Calculated properties

The reaction Ru(EtCp)(dmpd) → C14H19Ru* + H* (by C-H scission; Ru(EtCp)(dmpd) = (2,4-dimethylpentadienyl)(ethylcyclopentadienyl)ruthenium) at a full inhibitor layer of acetic acid (bound by AcOH → C2H3O2* + ½ H2; 7.6 per nm²) on bare Ru(0001) (1.57 nm² cell) was studied in r2SCAN+rVV10 (remark: not checked against measurements; from a constrained structure, not a true saddle; the inhibitors move aside, over an unknown barrier), where its apparent activation energy relative to the separated reactants equals 3.15 eV, its activation barrier from the adsorbed state equals 3.67 eV and its shift of the transition-state energy by the inhibitor, inhibited less uninhibited surface, each at its best site equals 4.80 eV.

N on O's site in amorphous In-Ga oxide (In:Ga = 1:2) (at an O site originally bonded to Ga at 1.84 Å, In at 2.11 Å, In at 2.19 Å, Fermi level at the conduction band minimum, against ½N2 and ½O2) was studied in HSE06 (relaxed in HSE06) (remark: a learned potential made the glass; not checked against measurements, and a related check on crystals missed; one site in one model), where its ΔE_f (charge 0) equals 4.57 eV and its ΔE_f (charge -1) equals 3.50 eV.

Within RPBE//rev-vdW-DF2, Ir(211) with adsorbed CH2CHCHCO (remark: the same calculation in rev-vdW-DF2 missed its lab check on binding energies) is found to have a harmonic free energy of adsorption at 10 Pa and 200 °C of -1.01 eV, a harmonic free energy of adsorption at 10 Pa and 300 °C of -0.72 eV and a harmonic free energy of adsorption at 10 Pa and 400 °C of -0.43 eV.

Within PBE0-D3(BJ)//ωB97X-D3(BJ), the gas-phase dissociative electron attachment e⁻ + SbH2(NH2) → SbH2⁻ + NH2 (remark: not checked against measurements) is found to have a thermodynamic threshold energy at 0 K of 1.18 eV.

Within r2SCAN, migration of the tin interstitial in tetragonal titanium nitride Ti2N in P42/mnm is found to have a magnetic moment of Sn at the transition state of 0.0 Bohr magnetons, a relaxation volume at the saddle point of 20.7 Å^3, a closest Sn-Ti contact in the saddle-point configuration of 2.36 Å and a closest Sn-N contact in the saddle-point configuration of 2.61 Å.

Within ωB97M-V//ωB97X-D3(BJ), the gas-phase dissociation Ga(acac)2⁻ (rearranged) → Ga(acac)⁻ + acac (acac: acetylacetonato) (remark: not checked against measurements) is found to have an energy of dissociation at 0 K of 3.58 eV.

Within HSE06, Cl on O's site in hexagonal La2O3 in P-3m1 (on the 1a site with 6 La + 6 O neighbours at a mean 2.94 Å) is found to have a nearest-neighbor Cl-La distance (charge state +1) of 2.91 Å, a displacement of Cl from the lattice site in charge state +1 of 0.00 Å, a nearest-neighbor Cl-La distance (charge state 0) of 2.90 Å and a displacement of Cl from the lattice site in charge state 0 of 0.00 Å.

Within RPBE//rev-vdW-DF2, a (110)-oriented surface of monoclinic CuAl intermetallic in C2/m (outer planes as cut: Al/Cu/Al/Al at depths of 0.0/0.4/0.8/1.3 Å, axes: 12.1 × 4.1 × 6.9 Å) (remark: not checked against measurements; the surface reconstructs far from this termination) is found to have a work function of 4.3 eV.

the gas-phase reaction S(NMe2)2 → SH(NMe2) + MeN=CH2 was studied in r2SCAN-D4//PBE0-D3(BJ) (remark: not checked against measurements), where its heat of reaction at 298 K (ΔH, negative if exothermic) equals 65.7 kJ/mol.

H absorbed interstitially just under the (110) surface of Mo (weakest-bound of 6 H_ads per cell (10.7 nm⁻²) taken to its lowest-energy H_sub site ≤ 2.15 Å deep, the rest remaining H_ads) was studied in BEEF-vdW on rescaled rev-vdW-DF2 geometries (remark: the same calculation in rev-vdW-DF2 missed its lab check on pure metals), where its energy relative to adsorbed H equals 1.06 eV.

Within PBE0-D3(BJ)//ωB97X-D3(BJ), the gas-phase dissociative ionization e⁻ + SnHMe3 → SnMe3⁺ + H + 2 e⁻ (remark: not checked against measurements) is found to have a thermodynamic threshold energy at 0 K of 9.42 eV.

Within r2SCAN+rVV10, wurtzite AlN doped with 50% Y on the cation sites (zero external stress, random alloy modelled by one Al24Y24N48 SQS) (remark: this method missed its lab check) is found to have an ε_∞ perpendicular to c of 5.49 and an ε_∞ parallel to c of 5.59.